Computed values

clean Si(100)-p(2×2) with buckled dimers, reaction SiH3Cl → SiH3* + Cl*, in-plane cell area 1.18 nm² by HSE06-D3(BJ)//r2SCAN+rVV10 (remark: not checked against measurements) -> E(adsorbed products) − E(separated reactants) -2.44 eV
low-density a-InGaZnO4 (ρ = 4.75 g/cm³), O atom (bonded to 1 In and 2 Ga; 2.67 Å from the defect) at an O vacancy holding one H (charge +1; as H on metal; the missing O was bonded to 2 In and 1 Ga; nearest metals Ga at 1.9 Å, In at 2.1 Å, In at 2.5 Å, Ga at 3.3 Å and In at 3.7 Å) by r2SCAN (remark: not checked against measurements; a learned potential made the glass; without the cell's charged background, about 0.2 eV higher per unit of positive charge; with the core hole its sign may differ) -> O 1s binding energy shift in the initial-state approximation, relative to the O mean in the pristine film 0.22 eV, change in the atom's initial-state O 1s binding energy on introducing the defect 0.27 eV